Computed values

[r2SCAN+D3(BJ)] MgCd2Zn4S7 in Cm, neutral S vacancy (site 6 of 7), 28-atom cell, from the pure elements: defect formation energy = 3.34 eV
[revTPSS] SiSO in I212121: formation energy = -1.66 eV per atom
[PBEsol+SOC] MnCoGe (10-10) in P6_3/mmc, no. 194, 3.5 Å thick: specific surface energy = 2.09 J/m2
[DFT-r2SCAN] Ti3Al in I4/mmm, neutral Al vacancy, 36-atom cell, Ti-rich: defect formation energy = 2.49 eV
[PET-OMat-S (machine-learned potential)] LiBaGaP2 in C2/m: B0 = 44 GPa
[r2SCAN+rVV10] NbMnFeAl in F-43m, no. 216, substitutional Mo impurity at the Nb site (MoNb), 1 in every 8 substituted (remark: doubtful): energy of substitution = 0.58 eV
[DFT-PBEsol] La2PtPd (11-20) in R-3m, no. 166, 4.2 Å thick: E_vac − EF = 3.33 eV
[DFT-HSE06] Pt13Ag3 in Amm2, no. 38, substitutional Au impurity at the Ag site (AuAg) (next to 1 Ag and 11 Pt), 1 in every 6 substituted: near-Fermi-level density of states (DOS, window half-width ≈ 0.4 eV) = 0.859 states/eV per atom
[HSE06+D3] PtGeS4 in P2/m, no. 10: volume = 19.5 A^3/atom
[DFT-HSE06] GeS2 (germanium disulfide) in Fdd2, no. 43, (100)-oriented surface, 11.9 Å thick (remark: doubtful: the cells may differ in a second way, such as a distortion that only some of them made, so their differences needn't come from the stated change): specific surface energy = 0.36 J/m2
[DFT-HSE06] In3AlP2Sb2 in Fmm2, no. 42, neutral Sb interstitial (Sb_i), 32-atom simulation cell, with respect to the elemental phases (remark: doubtful: it includes the strain energy of another functional's geometry): defect formation energy = 3.12 eV
[DFT (LDA)] Sn2GeSi in P2_1/m, no. 11 (remark: doubtful: it includes the strain energy of another functional's geometry): formation energy = 0.08 eV per atom